NaMn2HO2 (#9) | HSE06 | calculated band-gap energy 3.4 eV
CsRuO2 (#122) | r2SCAN | D_calc 5.93 g/cm³ | decomposition energy ΔEd (compound minus competing phases) 317 meV atom⁻¹ | E_coh 4.16 eV atom⁻¹ | DOS at the Fermi level 0.27 per eV per atom
SrAlSn (#194) | r2SCAN | total magnetic moment per atom 0.0 Bohr magnetons per atom
Li5PO (C2/m) | a learned potential, on a structure that the potential relaxed and DFT didn't | volume of the MLFF-optimized structure without DFT optimization 11.51 Å3/atom | ΔEf with both energy and relaxation from an ML potential instead of DFT -1.320 eV atom⁻¹ | machine-learned force field energy above the hull of competing phases (MLFF-optimised geometry, not optimised by DFT) 39 meV atom⁻¹
Ti2HgB2F2 (#164) | r2SCAN+rVV10 | total magnetic moment per atom 0.0 Bohr magnetons per atom
Ba2LaBiO6 (#225) | r2SCAN | formation enthalpy -2.6 eV atom⁻¹
NaMnH3 (#221), double counting: fixed, kelvin: 600 | PBEsol+DMFT at 600 K with a fixed double counting, paramagnetic | paramagnetic DMFT band gap 0.0 eV | largest long-time local moment (z component, paramagnetic DMFT) 3.5 μB | maximum DMFT instantaneous local moment √⟨m_z²⟩ 3.60 μB
Hf3TiNi2 (Fmm2) | PBE | shear modulus 21 GPa | Young's modulus (Y) 60 GPa